crystal & symmetry & method & remark & result & measured \\
\hline
Na$_{3}$TaS$_{4}$ & P$\bar{4}$3m & DFT (r2SCAN) & - & theoretical band gap 3.60 eV & - \\
YSc$_{2}$N$_{3}$ & I4/mmm & DFT-PBEsol & without LO-TO splitting & top optical phonon 585 cm-1 & - \\
ilmenite-type ZnGeO$_{3}$ & - & DFT-PBE & - & lattice constant a 5.045 Å; lattice constant c 14.08 Å; density 5.970 g/cm³; mean distance to the nearest neighbour 1.926 Å & a = 4.957, c = 13.86 Å (ilmenite type, high-pressure phase) \\
SnGe$_{3}$Te$_{4}$ & R3m & DFT (r2SCAN) & - & theoretical band gap 0.20 eV & - \\